DFT results

| Formula | Space group | Case | Method | Strong-absorption edge at α = 10 × 10⁴ cm⁻¹ [eV] | Reflectance at 589 nm [%] | 589 nm refractive index | k at 589 nm | 193 nm refractive index | k at 193 nm | experiment |
|---|---|---|---|---|---|---|---|---|---|---|
| VInO$_{3}$ | P6$_{3}$/mmc | - | v2-sregTM | 2.547 | 19.77 | 2.599 | 0.068 | 1.840 | 1.461 | - |
| K$_{2}$Li$_{4}$SbAs | Pmm2 | biaxially strained by +2.25% in the (001) plane | SCAN | 2.453 | 25.42 | 3.024 | 0.165 | 0.872 | 1.474 | - |
| wurtz-stannite Ag2HgGeS4 | Pmn21 | - | PBEsol | 1.940 | 28.28 | 3.173 | 0.531 | 2.192 | 1.689 | - |
| Li$_{2}$SrGeSe$_{4}$ | I$\bar{4}$2m | - | GAM | 2.986 | 21.82 | 2.753 | 0.010 | 1.956 | 1.983 | - |
| ZnAl$_{2}$O$_{4}$ spinel | - | - | r²SCAN | 5.826 | 7.827 | 1.777 | 0.000 | 1.962 | 0.197 | refractive index 1.805 (spinel, at 589 nm, artificial) |
| Sn$_{2}$MgO$_{3}$ | Pmn2$_{1}$ | - | MVS | 2.037 | 25.31 | 2.903 | 0.560 | 1.642 | 0.853 | - |
| spinel Ni$_{2}$GeO$_{4}$ | - | 7.5 GPa | mBEEF | 2.960 | 14.81 | 2.251 | 0.000 | 2.096 | 0.849 | - |
| CsTlSe | P4/nmm | - | AM05 | 2.387 | 27.17 | 3.147 | 0.291 | 1.464 | 0.976 | - |